{"formula": "GeSn4C", "sg": "#156", "xc": "r2SCAN", "density [g/cm³]": 5.664, "mean distance to the nearest neighbour [Å]": 2.501, "lattice constant a [Å]": 4.208, "lattice constant c [Å]": 10.70, "mean distance from the Sn site to its first shell of neighbours [Å]": 2.711}
{"formula": "Ni4MnFe3", "sg": "#139", "xc": "SevenNet-0 (machine-learned potential)", "energy of formation [eV per atom]": -0.02}